Computed values

## hydrogen-passivated Si(100)-2×1 surface with a single H on every dimer atom, O atom (in C10H14IrO4; bonded to C and Ir; one of 4 alike) of the adsorbed product of the step Si-H* + Ir(acac)3 → Si-Ir(acac)2* + Hacac, 0.85 nm⁻² coverage
r²SCAN ΔSCF on r²SCAN+rVV10 geometries results
remark: not checked against measurements; the product may have lower forms
initial-state part of the O 1s shift (relative to O bonded to C and Ir in gaseous Ir(acac)3): 1.13 eV

## amorphous SiO₂ with 4.1×10¹⁴ OH/cm², (cyclopentadienyl)tris(dimethylamido)hafnium adsorbed, lateral cell area 1.45 nm², under 10 Pa of gas
transition-state theory on rev-vdW-DF2//r²SCAN+rVV10 results
remark: not checked against measurements; one patch of a glass that a learned potential made; the slab has a lower form
log10(equilibrium coverage) of the molecularly adsorbed species at 250 °C, as a fraction of sites and with reactions neglected: -6.3